Simulation summary

TaN in P-6m2, cleavage through a sheet of V on Ta sites in the (10-10) plane, WC-type structure, 2.95 V per nm² or 1 per 4 primitive cells of the plane, neutral cell, cut between atomic planes 1.70 Å apart, with N outermost on one side and Ta on the other | r2SCAN+rVV10 on r2SCAN geometries (remark: not checked against measurements; r2SCAN probably overstates the clean faces' magnetism; the clean faces are a reconstruction, which may need heat to form) | change in relaxed work of separation per V atom (bulk-to-surface segregation energy, negative if embrittling): 0.23 eV | relative change in relaxed cleavage energy compared with the pristine crystal: 2.2 % | ideal work of separation to form two relaxed surfaces: 5.04 J/m^2